First-principles data

HSE06 gives Ti2Bi5Se12 (space group C2/m) a formation energy of -0.54 eV/atom.
HSE06 predicts that cubic Ti3InB (space group Pm-3m) has a bulk modulus of 141 GPa.
SevenNet-0 (machine-learned potential) gives tetragonal Ta2Mo3 (space group I4/mmm) a lowest optical phonon at the zone centre (negative if imaginary) of 76.47 cm⁻¹.
PBEsol+U predicts that tetragonal NaZn2GaO4 (space group I-42m) (-1% equibiaxial strain in (110)) has an energy relative to the unstrained cell of 1.362 meV/atom and a mean in-plane stress, positive in tension of -1.643 GPa.
HSE06 predicts that ZrRu4Al3 (space group P4/mmm) (remark: without LO-TO splitting) has a highest zone-center phonon frequency of 358 cm-1.
PBEsol predicts that tetragonal Y2AsN (space group P4/mmm) (under 2.5 GPa) has a lowest optical phonon at the zone centre (negative if imaginary) of -165.3 cm⁻¹.
HISS predicts that trigonal Ga5AlP3As3 (space group P3m1) has a calculated band gap of 2.06 eV.
PBEsol predicts that MgNi4Sb (space group F-43m) has a formation energy of -0.14 eV/atom.